First-principles data

one-shot HSE06 on r2SCAN+rVV10 orbitals and geometries predicts that a free-standing (010) film of 3 cation layers cut from polar orthorhombic (Pca21) HfO2 (polar axis c, bare) (remark: not checked against measurements; it may have no barrier to the lower form; only metastable) has a surface formation energy (mean of both faces) of 2.27 J/m² and an E − E(bulk monoclinic P21/c) of 1315.2 meV per cation.

PBEsol on r2SCAN+rVV10 geometries gives a free-standing (101) film of 5 cation layers cut from tetragonal (P42/nmc) Hf0.5Zr0.5O2 (indexed on a 3.6 × 3.6 × 5.2 Å cell, Hf and Zr in alternate planes, with 4 × (O added as a peroxide) on each face per 45 Å² cell) (remark: not checked against measurements; it may have no barrier to the lower form; only metastable) a surface formation energy (mean of both faces, relative to the crystal and free O2 at 0 K) of 1.80 J/m², an energy with respect to the bulk monoclinic (P21/c) phase and isolated O2 at 0 K of 613.8 meV per cation, an E_ads per O bound as peroxide (vs. bare film + O2, negative if favorable) of 0.412 eV and an abs. face-to-face vacuum-level offset of 0.42 eV.